DFT results

PBEsol predicts that the point defect Sr$_\text{Na}$ in sulphohalite (Na$_{6}$S$_{2}$O$_{8}$FCl) (1/12 substitution) (remark: doubtful) has a computed largest energy gap near the Fermi level of 4.412 eV.